1. Ba2 Ge1 O6 Sn1 (space group P2₁): r2SCAN mass per unit volume 5.256 g cm⁻³, mean NN distance 1.999 Å, unit cell dimension a 4.296 Å, cell length b 13.63 Å, lattice constant c 6.066 Å, angle between the a and c axes of the conventional cell 90.33 degrees
2. Ti2Pt, (100) film, about 8 Å thick, with Cu for the outermost Pt: r2SCAN electronic density of states near the Fermi level (within about 0.2 eV) 1.168 states/eV per atom
3. MgSnSi2O6 (space group C2/c), neutral Mg-on-Sn antisite, 60-atom cell, from the pure elements: PBEsol E_form -2.6 eV
4. Mn1 S4 Y2 (space group Cmc2₁), neutral sulfur-site vacancy (V_{S}) (site 3 of 4), 28-atom cell, from the pure elements: HSE06 (remark: not the ground state; doubtful: it includes the strain energy of another functional's geometry) E_form 4.6 eV
5. O8 Sn1 Ti3 (space group Immm): evGW0@PBEsol theoretical E_g 3.8 eV
6. cerium monoantimonide (space group Fm3̄m), (110) slab, 6.6 Å film: PET-OMat-S (machine-learned potential) E_surf 0.6 J m-2
7. Al1 In1 Se2 (space group P1̄), (100) slab, 14.8 Å film: HSE06 theoretical minimum direct band gap 1.819 eV
8. paraelectric barium aluminum oxide, bromine at the oxygen position (Br_{O}) (5-fold site), 12.5% Br: MGGAC net spin magnetic moment per cell 0.996 μ_B, largest single-site spin moment (m_max) 0.133 μ_B